DFT results

formula, system, functional, remark, result
cubic diamond (carbon), "interstitial Ti atom, neutral, 1e20 defects/cm³", PBEsol (partly with r2SCAN force constants) + T-matrix and Boltzmann transport, "the same calculation in r2SCAN missed its lab check; from a small supercell, whose images affect the defect strongly", mean phonon-defect scattering rate from the force-constant change alone (4 THz) 0.45 ns⁻¹; mean phonon-defect scattering rate from the force-constant change alone (6 THz) 2.4 ns⁻¹; mean phonon-defect scattering rate from the force-constant change alone (8 THz) 8.6 ns⁻¹; mean phonon-defect scattering rate from the force-constant change alone (12 THz) 67 ns⁻¹; mean phonon-defect scattering rate from the force-constant change alone (16 THz) 220 ns⁻¹; mean phonon-defect scattering rate from the force-constant change alone (24 THz) 230 ns⁻¹
SOCl2 adsorbed on β-Si3N4(0001) with 6.0 NH2 and 6.0 NH per nm², "coverage 0.67 per nm², intact", r2SCAN+rVV10, -, net Bader charge on the adsorbate -0.13 e; vacuum level shift on adsorption 0.65 eV
amorphous SiO2 film surface carrying 4.1 fluorine atoms per nm², "ligand transfer F* + Si(CH3)4 → CH3* + SiF(CH3)3, which hands CH3 to a top Si atom (originally bonded to 3 O and 1 F), 1.45 nm² cell", transition-state theory on rev-vdW-DF2//r2SCAN+rVV10, r2SCAN+rVV10 missed its lab check on barriers; one patch of a glass that a learned potential made, "log10 of the rate constant of crossing the barrier in s⁻¹ (from the adsorbed state, 150 °C) -17.7; log10 of the rate constant of crossing the barrier in s⁻¹ (from the adsorbed state, 250 °C) -12.0; log10 of the rate constant of crossing the barrier in s⁻¹ (from the adsorbed state, 350 °C) -8.2"
Ti(CH3)Cl3 on Si-terminated C54-TiSi2(111), -, RPBE//rev-vdW-DF2, "the same calculation in rev-vdW-DF2 missed its lab check; some starts fell apart, so it may be short-lived", "adsorption energy (negative if bound) 0.09 eV; formation energy (against Ti(s), CH4(g), HCl(g) and H2(g)) -2.73 eV"
gas-phase dissociation Hdmamp → dmamp + H, "parent molecule: 1-dimethylamino-2-methyl-2-propanol, dmamp: 1-dimethylamino-2-methyl-2-propoxyl radical", PBE0-D3(BJ)//ωB97X-D3(BJ), not checked against measurements, bond dissociation energy at 0 K 4.21 eV
gaseous Te(tBu)2, name: bis(tert-butyl)tellurium, binary-encounter-Bethe (BEB) theory on Hartree-Fock orbitals with an ωB97M-V threshold, not checked against measurements, peak total electron-impact ionization cross section 26.7 Å²; electron energy at the peak of the ionization cross section 69 eV
the gas-phase ion-pair formation e⁻ + PtOBr2 → PtBr2⁺ + O⁻ + e⁻, -, r2SCAN-D4//ωB97X-D3(BJ), not checked against measurements; a ground state's spin is unsure, thermochemical threshold energy at 0 K 11.52 eV
surface reaction Al(CH3CH(CH2)CH3)F2(ads) → AlF2(ads) + CH3CH(CH2)CH3(ads) on Al-terminated γ-TiAl(110), -, harmonic transition-state theory on rev-vdW-DF2, this method missed its lab check on barriers, "log10 of the forward rate constant in s⁻¹ (200 °C) 6.7; log10 of the forward rate constant in s⁻¹ (300 °C) 7.7; log10 of the forward rate constant in s⁻¹ (400 °C) 8.5; log10 of the backward rate constant in s⁻¹ (300 °C, per site at unit coverages) 11.9; log10 of the reaction probability per collision from the gas (300 °C) 0.0"
bare ZrN(100), -, r2SCAN+rVV10, -, work function 2.29 eV
monoclinic HfO2(-111) ALD starting surface with 2.3 terminal hydroxyls and 2.3 bridging hydroxyls (OH) per nm², "reaction O-H* + Hf(MeCp)2Me(OMe) → O-Hf(MeCp)2(OMe)* + CH4 (first ligand exchange), 1.31 nm² cell", r2SCAN+rVV10, not checked against measurements, "adsorption energy before reaction (negative if bound) -1.59 eV; reaction energy (from the separated reactants to the separated products, at the best site found) -3.40 eV"
gas-phase reaction Mo(cyclo[CH2CHCHCHCHCHCH])(CO)2 + Si(NH2)4 → MoH(cyclo[CH2CHCHCHCHCHCH])(NHSi(NH2)3)(CO)2, second reactant: a molecular model of an amino group; surface modeled: silicon nitride, PW6B95-D3(BJ)//ωB97X-D3(BJ), not checked against measurements, reaction enthalpy at 298 K -25.0 kJ/mol
La in place of Hf at the head-to-tail 90° domain wall on (011) in polar orthorhombic (Pca21) HfO2, "a twin that exchanges b and c, by the operation (a,c,b), charge -1, defect at (0.5, 0.5, 0) of the non-polar parent's cell, one defect per 74 Å² of wall", HSE06 on r2SCAN+rVV10 geometries, "not checked against measurements; the two domains differ here, though by symmetry they shouldn't; the periodic cell distorts the wall's potential step; the wall slides freely from some places; uncorrected for its images' field, which can attract the wall", binding energy to the wall (positive if they attract) 0.375 eV